crystal	symmetry	case	functional	remark	result
excess bromine atom in a-TaN	-	in one cell, at the highest saddle of the easiest endless path, with nearby atoms Ta 2.48, N 2.55, Ta 2.56, Ta 2.68, Ta 2.77, Ta 2.79, Ta 2.79, Ta 3.07 Å away, without zero-point energy	RPBE on rescaled r²SCAN geometries	not checked against measurements; a cell of the glass isn't fully settled; the settled glass's own saddles weren't calculated, which makes the barrier unsure; for H in metallic glasses such barriers are mostly above the measured ones; a learned potential made the glass	activation energy for permeation per atom relative to Br2 gas 5.31 eV
gaseous SiMe2(NH2)2	-	name: diaminodimethylsilane	binary-encounter-Bethe (BEB) theory on G0W0 levels//ωB97X-D3(BJ)	not checked against measurements	kiz (Maxwellian, Te = 2 eV) 3.9e-16 m³/s; kiz (Maxwellian, Te = 3 eV) 3.1e-15 m³/s; kiz (Maxwellian, Te = 5 eV) 2.1e-14 m³/s; kiz (Maxwellian, Te = 10 eV) 1.1e-13 m³/s
amorphous ternary oxide containing indium and zinc in a mole ratio of 1 to 3	-	O atom (bonded to 4 Zn at 1.90 to 2.07 Å), defect-free, quenched sample 5	HSE06 on r²SCAN geometries	such values missed their lab check; a learned potential made the glass; the sign means little, as η is near 1	¹⁷O NMR quadrupolar coupling parameter C_Q 2.07 MHz
Al(CH3)3 adsorbed on Ru(10-15) precovered with 5.9 Al per nm²	-	1.35 nm² cell	RPBE//rev-vdW-DF2	the same calculation in rev-vdW-DF2 missed its lab check on clean surfaces; an adsorbed state may be short-lived; it may split as it lands; the clean surface was searched harder than the layer	change in adsorption energy relative to the clean surface (positive = weaker binding) 0.97 eV
amorphous HfO2 with 6.7 F per nm²	-	surface Hf atom (bonded to 3 O and 4 F, and to N of the adsorbate; 2.6 Å below the adsorbate-free surface's top heavy atom) beside intact adsorbed SiMe3(NHSiMe3), coverage 0.84 per nm²	PBEsol ΔSCF on r²SCAN+rVV10 geometries	its lab check passed, but had no case like this; one small patch, and a learned potential made the glass; the surface is metastable, as it has a lower form; its calibration, in a metal, may not carry over; less sure for a transition metal in a compound	EB(Hf 4f7/2) (adsorbate-free surface E_vac = 0, calibrated to one experimental line) 22.22 eV
GaN	-	aluminum replacing gallium neighboring a nitrogen interstitial, charge +1, Cs symmetry, local vibrational mode: the 3rd highest of 6	r²SCAN	may lie within the host's longitudinal optical band	proportion of the vibrational mode's kinetic energy carried by an N neighbour 1.86 Å away from the Al of the defect (greater share of 2 such neighbours) 0.26; kinetic energy distribution (KED) fraction for the more weakly contributing of 2 N atoms located 1.86 Å from the defect Al 0.24; mode kinetic energy fraction on the defect Al 0.19
α-quartz SiO2(0001) surface with 9.7 F atoms/nm²	-	etch step (*O)SiF3 + CH3F(g) → *OCH3 + SiF4(g) (CH3F breaking the last Si-O back bond; once the site has reacted with 1 HF), 1.44 nm² cell	r²SCAN+rVV10	this method missed its lab check on barriers; a barrierless path may exist; a higher saddle may lie on the way; other bonds change too; the saddle covers only a later part of the step; the saddle covers only part of the step	reverse activation energy relative to the adsorbed products 3.27 eV
CoSi	P213	substrate-free layer, 1.86 nm thick, parallel to the (110) plane, 36 atomic layers, both faces Si-terminated and cut 0.58 Å above the next Co/Si layer	RPBE on rescaled r²SCAN geometries	functionals differ widely on its moments	density of states at the Fermi level 0.457 states/(eV atom)
(10-10)-oriented AlN with one Al–NH2 bond per surface Al and one N–H bond per surface N	-	etch step *Al + *NH2 + HF(g) + NH3(g) → *Al-F + NH3(g) + NH3(g) (HF turning NH2 into NH3, with NH3 as the proton's relay), 0.93 nm² cell	RPBE//r²SCAN+rVV10	not checked against measurements; includes a rearrangement after desorption	combined desorption energy of the two volatile products -1.15 eV
Co atom inserted into amorphous Al3O3N	-	charge +2, Fermi level at mid-gap, mean over cells' lowest sites	HSE06 on r²SCAN geometries	not checked against measurements; a learned potential made the glass; the glass settled further in some cells	solution energy relative to a free Co atom -2.25 eV
β-Si3N4(0001) with 6.0 NH2/nm² and 6.0 NH/nm²	-	loss peak (mostly the N-H stretch of hydrogen-bonded NH2 bonded to Si) in the infrared difference spectrum (after less before, reacting groups only, field normal to the surface, 20 cm-1 line width) of the step N-Hf(NH2)(NMe2)2* + NH3 → N-Hf(NH2)2(NMe2)* + HNMe2 (earlier: Hf(NMe2)4 binds at N-H and loses NMe2 as HNMe2, then NH3 replaces the grafted group's NMe2 with NH2, releasing HNMe2), 1.5 nm² cell	r²SCAN+rVV10	such values missed their lab check in r2SCAN+rVV10; the product may have lower forms	ω_harm 3293 cm⁻¹
Re_4 adsorbed on pristine CoSi2(111) with an outermost Si-Co-Si trilayer	-	-	r²SCAN+rVV10	this method missed its lab check; reactions weren't searched for, so a lower one may exist	energy of the surface-bond-breaking configuration relative to the lowest-energy intact configuration -1.27 eV